{"formula": "Rb2LiCuS2", "sg": "P-4m2", "xc": "DFT (r2SCAN)", "calculated min. direct gap [eV]": 1.49}
{"formula": "AgAu(CN)4", "sg": "P2/c", "xc": "DFT (r2SCAN)", "calculated min. direct gap [eV]": 3.04}